First-principles data

Within CCSD(T)//PBE0-D3(BJ), the gas-phase reaction Cu(MeCp) → Cu + MeCp (remark: not checked against measurements; the program warned about an electronic state) is found to have a bond dissociation enthalpy at 298 K of 247.6 kJ/mol.
Al(CH3)2Cl* → Al(CH3)2* + Cl* on Al-terminated Al3Ti(110) with 17.1 Al/nm² preadsorbed (1.4 nm² surface supercell) was studied in harmonic transition-state theory on r2SCAN+rVV10//rev-vdW-DF2 (remark: the same calculation in rev-vdW-DF2 missed its lab check on clean surfaces' barriers; may be too fast, as any rise to the separated fragments isn't counted), where its log10 of the forward rate constant in s⁻¹ (200 °C) equals 9.7, its log10 of the forward rate constant in s⁻¹ (300 °C) equals 10.4, its log10 of the forward rate constant in s⁻¹ (400 °C) equals 10.8 and its log10 of the reaction probability per collision from the gas (300 °C) equals -0.1.
Within PBE0-D3(BJ)/SMD//B3LYP-D4, the Sc-N bond-breaking step in wet etching of ScN (modeled by the ScCl2(H2O)-NHSc(OH)2(H2O) cluster) by liquid water (hydrolytic cleavage in neat water with 3 additional explicit waters) (remark: this method missed its lab check; the change with temperature is unreliable; the metal has fewer neighbors than in many solids, so may react far more easily than its film; the metal may hold too few waters; ωB97M-V's barriers on metals are below measured ones; forms with a further bridge, which can be much lower, were left out) is found to have a log10 of the Eyring rate per bond in s⁻¹ (80 °C, in pure water) of 4.0 and a log10 of the Eyring rate per bond in s⁻¹ (160 °C, in pure water) of 5.5.
An In atom (bonded to 5 O; 3.43 Å from the defect) at an O vacancy holding two H (charge 0; as two H on metals; the missing O was bonded to 2 In and 2 Zn; nearest metals In at 2.1 Å, Zn at 2.3 Å, In at 2.4 Å, Zn at 2.6 Å and Zn at 3.7 Å) in amorphous phase of In-Ga-Zn-O with 5:1:3 cation stoichiometry was studied in r²SCAN (remark: not checked against measurements; a learned potential made the glass; with the core hole its sign may differ), where its initial-state In 1s binding-energy shift (relative to its element's mean in the defect-free film) equals 0.11 eV and its initial-state In 1s binding-energy shift (relative to the same atom without the defect) equals -0.05 eV.
The reaction Cd* + F* + Si(CH3)3(OCH3)(g) → Cd(OCH3)* + SiF(CH3)3(g) at a top Cd atom (originally bonded to 7 F) on CdF2(111) (1.50 nm² cell) was studied in rev-vdW-DF2//r2SCAN+rVV10 (remark: not checked against measurements; a state may be metastable), where its reaction energy of the ligand's uptake equals -0.30 eV.
Within rev-vdW-DF2, the reaction Zr(CH3O)(MeCp)2(CH3)(g) + 2 SiH4(g) → ZrSi2(s) + MeCpH(g) + cyclo[C(CH2)CHCHCHCH](g) + 1/2 C2H4(g) + HCHO(g) + 5 H2(g) (MeCpH: 1-methylcyclopentadiene) (remark: this method missed its lab check, putting depositions too far uphill) is found to have an electronic reaction energy of 4.20 eV, a reaction free energy with each gas at 1 bar (200 °C) of 0.32 eV, a reaction free energy with each gas at 1 bar (300 °C) of -0.37 eV and a reaction free energy with each gas at 1 bar (400 °C) of -1.08 eV.
Within LAK ΔSCF on r2SCAN geometries, an O atom (neighbours Ga at 1.80 Å (which has 4 O), In at 2.10 Å (5 O), In at 2.16 Å (6 O)) in amorphous phase of In-Ga-Zn-O with 3:2:1 cation stoichiometry (quenched sample no. 6, free of defects) (remark: not checked against measurements; a learned potential made the glass) is found to have a core-level O 1s binding-energy shift (relative to its element's mean in the defect-free film) of 0.19 eV.
Within PBE0-D3(BJ)/SMD//B3LYP-D4, the aqueous cleavage of the Ge-H bond of Ge(SiH3)3-H (a cluster model of SiGe) by F⁻ with NH4⁺ (3 further explicit waters, etchant at 1 mol/L, its parts already together, direct path with no adduct) (remark: this method missed its lab check) is found to have a Gibbs energy of the reactant complex relative to the separated reactants (25 °C) of 25.3 kJ/mol, a Gibbs energy of the transition state relative to the separated reactants (Ge-F forms, Ge-H breaks and H transfer, 25 °C) of 148.7 kJ/mol and a Gibbs energy of the product complex relative to the separated reactants (25 °C) of 77.7 kJ/mol.
A palladium substitutional on gallium in cubic AsGa (charge 0, spin 3/2, about Td symmetry, nucleus: Ga with 4 As at 2.45 Å, 8.01 Å from the atom with the most spin, mean of 12 alike) was studied in HSE (remark: the ground state is unsure; the isotropic part lacks core polarization), where its isotropic ⁶⁹Ga hyperfine coupling a equals 4.57 MHz and its axial ⁶⁹Ga hyperfine coupling b (A∥ = a + 2b) equals 0.65 MHz.
An O atom (in AlClHO; bonded to H and Al; accepting an H bond from O) of the adsorbed product of the step O-AlCl2* + H2O → O-AlCl(OH)* + HCl (earlier: AlCl3 monomer binds at O-H and loses Cl as HCl) on hydroxylated (0001) slab of hexagonal La2O3 (OH coverage: 10.0 nm⁻²) (areal coverage of 0.83 per square nanometer) was studied in PBEsol ΔSCF on r2SCAN+rVV10 geometries (remark: its lab check passed, but had no case like this; one of several forms of this termination; the surface is metastable, as it has a lower form; the product may have lower forms; a little less sure, as it converged slowly), where its core-level O 1s binding energy (from the vacuum level of the adsorbate-free surface, calibrated to one measured line) equals 535.63 eV.
Within rev-vdW-DF2, AlCl adsorbed on the Al/Cu-terminated (101) surface of θ-CuAl2 (remark: this method missed its lab check) is found to have an adsorption energy (negative if bound) of -1.90 eV and a formation energy (against Al(s), HCl(g) and H2(g)) of -1.51 eV.
Within rev-vdW-DF2, the band of the Si-O stretch of O bonded to Hf and Si (one mode per cell) at the reacting site after the step O-H* + Hf(MeCp)2Me(OMe) → O-Hf(MeCp)2Me* + MeOH on (101) surface of α-cristobalite SiO2 with 4.9 Q³ silanols/nm² (1.6 nm² supercell) (remark: the product may have lower forms) is found to have a mean length of the stretching bonds of 1.612 Å.
Within binary-encounter-Bethe (BEB) theory on G0W0 levels//ωB97X-D3(BJ), gaseous Ir(CO)2(NO) (name: dicarbonyl(nitrosyl)iridium) (remark: not checked against measurements) is found to have an electron-impact ionization rate coefficient (Maxwellian electrons, kT = 2 eV) of 6.2e-16 m³/s, an electron-impact ionization rate coefficient (Maxwellian electrons, kT = 3 eV) of 4.1e-15 m³/s, an electron-impact ionization rate coefficient (Maxwellian electrons, kT = 5 eV) of 2.3e-14 m³/s and an electron-impact ionization rate coefficient (Maxwellian electrons, kT = 10 eV) of 1.1e-13 m³/s.
An In atom (with a share of the trapped electrons; neighbours O at 2.15, 2.18, 2.23, 2.53 and 2.65 Å; nearest metal Zn at 3.13 Å; 1.75 Å from the defect) at an O vacancy (charge 0; the missing O was bonded to 2 In and 2 Zn; nearest metals In at 1.6 Å, In at 1.8 Å, Zn at 2.3 Å, Zn at 2.5 Å and Zn at 3.2 Å) in amorphous phase of In-Ga-Zn-O with 3:1:1 cation stoichiometry was studied in r²SCAN (remark: not checked against measurements; a learned potential made the glass; includes a lasting rearrangement of the glass; with the core hole its sign may differ), where its initial-state In 1s binding-energy shift (relative to its element's mean in the defect-free film) equals 0.60 eV and its initial-state In 1s binding-energy shift (relative to the same atom without the defect) equals 0.22 eV.
Within DD-r2SCAN, a nitrogen substitutional on oxygen in ordered Hf0.5Zr0.5O2 in Pc, no. 7 (2Hf+2Zr-coordinated O site (mean 2.19 Å), net spin polarization 1 μB in the +4 charge state and 0 μB in the +3 charge state) (remark: it has rearranged away from the named sites; one charge is never the lowest (negative U); the host also self-traps holes; such values missed their lab check) is found to have a vertical emission energy if radiative (hole capture at charge +3) of 0.06 eV and a vertical photoionization energy (hole release from charge +4) of 3.01 eV.
Within rev-vdW-DF2 with HSE06 band edges, interstitial Pt in MgZnO2 in Pmc21 (an ordered alloy, with the pure elements as reservoirs) (remark: a lower state may be missing; not checked against measurements) is found to have a formation energy with Fermi level in mid gap of 4.64 eV and a most stable charge with Fermi level in mid gap of 0.00 e.
Within r²SCAN, a complex of a titanium substitutional on gallium and the hydrogen interstitial in monoclinic Ga2O3 (6-coordinate Ga site, mean Ga–O bond length 2.00 Å, spin-only moments 0 μB (charge +2) and 1 μB (charge +1), charge +1 in a higher-lying local minimum) (remark: the pair isn't bound at some charges; from an extrapolated curve; such barriers missed their lab check, and real ones can be far lower) is found to have a classical capture barrier from the configuration-coordinate curves (electron capture at charge +2) of 0.06 eV and a Marcus capture barrier (electron capture at charge +2) of 0.07 eV.
A complex of a nitrogen-on-boron antisite defect and an oxygen substitutional on nitrogen in hexagonal BN (at the measured lattice, charge -1, atom: B with 1 O at 1.37 Å and 2 N at 1.45 Å, 1.4 Å from the defect) was studied in PBEsol ΔSCF on r2SCAN geometries (remark: such values missed their lab check, which had only other elements), where its core-level B 1s binding-energy shift (relative to the perfect crystal) equals -0.63 eV.
Within rev-vdW-DF2//r2SCAN+rVV10, the reaction YCl3(TMEDA)* + 3 H* (on O) → Y vacancy holding 3 H + YCl3(TMEDA)(g) (TMEDA = tetramethylethylenediamine) at a top Y atom (originally bonded to 5 O) on clean (111) surface of bixbyite Y2O3 (surface unit cell of 1.94 nm²) (remark: not checked against measurements; a state may be metastable) is found to have a desorption energy of the etch product of 5.44 eV.
Within r²SCAN, Al-substituted Si site at the tetragonal MoSi2(110)–bcc Ta(110) coincidence-lattice interface (1.06 nm² of interface per solute atom, supercell with 3:7 surface cells, rotation angle 24.7°, in-plane strains in Ta of 1.4% and -3.1%) (remark: not checked against measurements; an idealized interface, with no sites tried inside the Ta; the conductor would break within itself first) is found to have a free-surface segregation energy from a substitutional site in bulk MoSi2 (negative if bound) (solute on the MoSi2 fracture surface) of -0.27 eV.
Zn2SnO4 (P4122) with Zr at 1.5×10²¹ cm⁻³ on 6.25% of Zn sites (periodic supercell, dopant charge state q = 0, site next to 6 O, undoped r2SCAN cell parameters, site point group 2, SOC not included) was studied in HSE06 on r2SCAN geometries (remark: not checked against measurements; another form is close in energy, and other methods may prefer it), where its mean energy of the Zr d level in the conduction band (above the valence band edge) equals 6.17 eV, its bottom of the Zr d level in the conduction band (above the valence band edge) equals 5.94 eV, its top of the Zr d level in the conduction band (above the valence band edge) equals 6.37 eV, its filling of the Zr d level in the conduction band equals 0.0 % and its share on Zr of the Zr d level in the conduction band equals 58 %.
Within HSE06 on r2SCAN geometries, an O atom (bonded to 1 In and 2 Zn; 3.89 Å from the defect) at interstitial H (charge -1; as H on metal; nearest metals Zn at 1.6 Å, In at 1.9 Å, In at 3.1 Å, In at 3.3 Å and Zn at 3.5 Å) in amorphous phase of In-Ga-Zn-O with 2:1:3 cation stoichiometry (remark: such values missed their lab check; a learned potential made the glass; usually not the lowest form at this charge) is found to have a quadrupole coupling C_Q of ¹⁷O of 3.95 MHz.
Within transition-state theory on RPBE//r2SCAN+rVV10, the etch step (*N)2SiF2 + CHF3(g) → (*N)SiF3 + *N(CHF2) (CHF3 breaking the Si-N back bond; once the site has reacted with 1 HF; the site also has a dative bond to *NH2) on β-Si3N4(0001) at surface densities of 6.0 F nm⁻² and 6.0 NH nm⁻² (1.50 nm² supercell) (remark: r2SCAN+rVV10 missed its lab check on barriers) is found to have a log10 of the rate of crossing the barrier in s⁻¹ (from the gas at 1 Torr, per free site, 25 °C) of -53.6, a log10 of the rate of crossing the barrier in s⁻¹ (from the gas at 1 Torr, per free site, 250 °C) of -30.1 and a log10 of the rate of crossing the barrier in s⁻¹ (from the gas at 1 Torr, per free site, 600 °C) of -17.4.
Within harmonic transition-state theory on optB88-vdW//rev-vdW-DF2, the reaction Si2Cl6* → 2 SiCl3* on Co/Si-terminated CoSi(100) precovered with 6.8 Cl per nm² (1.17 nm² cell) (remark: the same calculation in rev-vdW-DF2 missed its lab check on clean surfaces' barriers; the layer rearranges into a higher form than its reference, and a lower one may exist; only an estimate, as no saddle converged; may be too fast, as any rise to the separated fragments isn't counted) is found to have a log10 of the forward rate constant in s⁻¹ (200 °C) of -28.2, a log10 of the forward rate constant in s⁻¹ (300 °C) of -21.3, a log10 of the forward rate constant in s⁻¹ (400 °C) of -16.4 and a log10 of the reaction probability per collision from the gas (300 °C, if the layer doesn't block it) of -32.8.